First-principles data

HSE06 + SOC gives electrons as charge carriers in hexagonal yttrium indate [P63cm, #185] a S (300 K, doping 1e+18 cm⁻³) of -375 uV/K, a S (300 K, doping 1e+19 cm⁻³) of -187 uV/K and a S (300 K, doping 1e+20 cm⁻³) of -59 uV/K.
HSE06 + SOC gives electrons as charge carriers in RbZn4B3O9 [P2/c, #13] a S (300 K, doping 1e+18 cm⁻³) of -397 uV/K, a S (300 K, doping 1e+19 cm⁻³) of -207 uV/K and a S (300 K, doping 1e+20 cm⁻³) of -67 uV/K.
HSE06 + SOC predicts that electrons in wurtsalt ZnZrN2 [P3m1] has a S (300 K, doping 1e+18 cm⁻³) of -750 uV/K, a S (300 K, doping 1e+19 cm⁻³) of -551 uV/K, a S (300 K, doping 1e+20 cm⁻³) of -353 uV/K and a S (300 K, doping 1e+21 cm⁻³) of -156 uV/K.
r²SCAN + SOC gives electrons as charge carriers in takedaite (tricalcium diborate) a S (300 K, doping 1e+18 cm⁻³) of -416 uV/K, a S (300 K, doping 1e+19 cm⁻³) of -224 uV/K and a S (300 K, doping 1e+20 cm⁻³) of -75 uV/K.
r²SCAN + SOC predicts that holes in Ag2ZnScF7 [Imm2] (remark: The holes are so heavy that they may hop rather than move in bands, which the calculation assumes) has a S (300 K, doping 1e+18 cm⁻³) of 787 uV/K, a S (300 K, doping 1e+19 cm⁻³) of 588 uV/K, a S (300 K, doping 1e+20 cm⁻³) of 390 uV/K and a S (300 K, doping 1e+21 cm⁻³) of 192 uV/K.
r²SCAN + SOC gives electrons in W2Se3S [P-6m2] (remark: The undoped crystal's own electrons and holes change the coefficient by 10 μV/K or more up to 10¹⁸ per cm³ at 600 K and up to 10¹⁹ at 900 K, and the second set's often at heavier doping and lower temperature too. Those values hang on the gap, and on giving electrons and holes the same relaxation time. r2SCAN usually makes a gap too narrow. HSE06 gives these bands a gap of 0.77 eV) a S (300 K, doping 1e+18 cm⁻³) of -441 uV/K, a S (300 K, doping 1e+19 cm⁻³) of -244 uV/K and a S (300 K, doping 1e+20 cm⁻³) of -66 uV/K.
r²SCAN + SOC gives hole carriers in Ge3SiO8 [P3221, #154] (remark: The holes are so heavy that they may hop rather than move in bands, which the calculation assumes) a S (300 K, doping 1e+18 cm⁻³) of 809 uV/K, a S (300 K, doping 1e+19 cm⁻³) of 611 uV/K, a S (300 K, doping 1e+20 cm⁻³) of 412 uV/K and a S (300 K, doping 1e+21 cm⁻³) of 216 uV/K.
r²SCAN + SOC predicts that holes in Ba5TeS4 [C2/m] has a S (300 K, doping 1e+18 cm⁻³) of 531 uV/K, a S (300 K, doping 1e+19 cm⁻³) of 336 uV/K, a S (300 K, doping 1e+20 cm⁻³) of 164 uV/K and a S (300 K, doping 1e+21 cm⁻³) of 30 uV/K.
HSE06 + SOC predicts that hole carriers in PtCa2O4 [Cmmm, #65] has a S (300 K, doping 1e+18 cm⁻³) of 625 uV/K, a S (300 K, doping 1e+19 cm⁻³) of 428 uV/K, a S (300 K, doping 1e+20 cm⁻³) of 237 uV/K and a S (300 K, doping 1e+21 cm⁻³) of 83 uV/K.
r²SCAN + SOC gives hole carriers in rhombohedral trilithium diindium tris(phosphate) (remark: The holes are so heavy that they may hop rather than move in bands, which the calculation assumes) a S (300 K, doping 1e+18 cm⁻³) of 748 uV/K, a S (300 K, doping 1e+19 cm⁻³) of 550 uV/K, a S (300 K, doping 1e+20 cm⁻³) of 352 uV/K and a S (300 K, doping 1e+21 cm⁻³) of 154 uV/K.
r²SCAN + SOC predicts that electrons as charge carriers in SnMgAg2S4 [I-4, #82] has a S (300 K, doping 1e+18 cm⁻³) of -295 uV/K, a S (300 K, doping 1e+19 cm⁻³) of -123 uV/K and a S (300 K, doping 1e+20 cm⁻³) of -34 uV/K.
HSE06 + SOC gives holes in CaY2F8 [Fmm2] (remark: The holes are so heavy that they may hop rather than move in bands, which the calculation assumes) a S (300 K, doping 1e+18 cm⁻³) of 805 uV/K, a S (300 K, doping 1e+19 cm⁻³) of 607 uV/K, a S (300 K, doping 1e+20 cm⁻³) of 408 uV/K and a S (300 K, doping 1e+21 cm⁻³) of 208 uV/K.